Calculated properties

r2SCAN+rVV10 run on OH-terminated α-cristobalite SiO2(101) with 4.9 single Si-OH groups per nm², band of the Hf-O stretch of OH bonded to Hf (the 3rd highest in wavenumber of 3 such; 2 modes per cell) at the reacting site after the step O-HfCl(OH)2* + H2O → O-Hf(OH)3* + HCl (earlier: HfCl4 binds at O-H and loses Cl as HCl, then H2O replaces the grafted group's Cl with OH, releasing HCl (twice)), 1.6 nm² per periodic cell (remark: the product may have lower forms) finished: ⟨d⟩ of the stretching bonds = 2.017 Å, axial component of the bond's Cartesian interatomic force constant = 15.1 eV/Å²